At the DFT-r2SCAN level, PtGaSi₂ in No. 164 shows a volume of 16.7 Å³/atom.
According to DFT-r2SCAN, ordered Ga₀.₅Al₀.₅O in No. 166 has a volume of 10.3 Å³/atom.
At the r2SCAN+rVV10 level, Mg₂SbI in No. 122 shows a volume of 35.5 Å³/atom.
According to DFT-r2SCAN, NdHfAl2 in Cmcm has a volume of 23.1 Å³/atom.
At the DFT-r2SCAN level, BaMgPb in P4/nmm shows a volume of 34.1 Å³/atom.
At the DFT-r2SCAN level, Cr2GeC in R-3m shows a volume of 12.1 Å³/atom.
At the r2SCAN+rVV10 level, TiGe₂N₄ in No. 148 shows a volume of 12.8 Å³/atom.
According to r2SCAN+rVV10, VSbF₈ in No. 2 has a volume of 14.0 Å³/atom.